Calculated properties

Crystal & Space group & Theory & Result \\
\hline
monoclinic Tl$_3$AcSc$_2$Se$_6$ & C2/m & r²SCAN+rVV10 & electrons per atom (filled shells, Tl 6s) 1.9; band centre from the valence band top (filled shells, Tl 6s) -5.08 eV; electrons per atom (filled shells, Tl 6p) 1.0; electrons per atom (filled shells, Sc 3d) 1.6; electrons per atom (filled shells, Ac 6d) 1.9; electrons per atom (filled shells, Ac 5f) 0.4 \\
monoclinic Cu$_2$Nb$_8$O$_{21}$ & C2/m & DFT-r2SCAN & hole mass (at 4° from a) 4.4 m_e; hole mass (along b) 9.8 m_e; hole mass (at 4° from the normal to the ab plane) 21 m_e \\
Ca2Ag3ZnSn4 & P-4m2 & DFT-r2SCAN & states at Fermi level with spin-orbit coupling 0.30 per eV per atom \\
monoclinic C$_{15}$H$_{12}$N$_2$O$_3$ & P2$_1$ & r²SCAN+rVV10 & electrons per atom (filled shells, N 2p) 3.4; band centre from the valence band top (filled shells, N 2p) -3.19 eV \\
tetragonal CaRhPt$_2$B & P4/mmm & DFT-r2SCAN & field gradient Vzz (Ca) -0.06 ×10²¹ V/m²; field gradient's asymmetry (Ca) 0.00; quadrupole coupling size (Ca) 0.056 MHz; highest NQR line (Ca) 0.012 MHz; field gradient Vzz (Rh) 1.44 ×10²¹ V/m²; field gradient's asymmetry (Rh) 0.00 \\
hexagonal BaSrGa$_2$Ge$_2$ & P6$_3$/mmc & DFT-r2SCAN & calculated band gap 0.00 eV \\
triclinic CaFeV(P$_2$O$_7$)$_2$ & P1 & r²SCAN+U shifted to the HSE06 gap & refractive index at long wavelengths 1.77; electronic permittivity 3.15; refractive index at 589 nm 1.78; birefringence at long wavelengths 0.093; birefringence at 589 nm 0.258; onset of direct absorption at 1 per μm 1.85 eV \\
rhombohedral YCuAu$_4$Zn$_2$ & R$\bar{3}$m & DFT-r2SCAN & calculated band gap 0.00 eV \\
orthorhombic LaNiIr & Imma & DFT-r2SCAN & mean Bader charge (La) 1.33 e; mean Bader charge (Ni) -0.26 e; mean Bader charge (Ir) -1.07 e \\
monoclinic K$_3$NpO$_4$(O$_2$)$_2$ & P2$_1$/c & DFT-r2SCAN & mean Bader charge (K) 0.88 e; mean Bader charge (Np) 2.88 e; mean Bader charge (O) -0.69 e \\
monoclinic MnF$_2$·2H$_2$O & C2/m & r²SCAN+U+rVV10 & mean Bader charge (Mn) 1.64 e; mean Bader charge (O) -1.29 e; mean Bader charge (H) 0.65 e; mean Bader charge (F) -0.83 e \\
orthorhombic Rb$_2$NaHgCl$_5$ & Cmc2$_1$ & r²SCAN+rVV10 & nearest neighbours (Hg–Cl) 2.54 Å; nearest neighbours (Na–Cl) 2.57 Å; nearest neighbours (Rb–Cl) 3.16 Å \\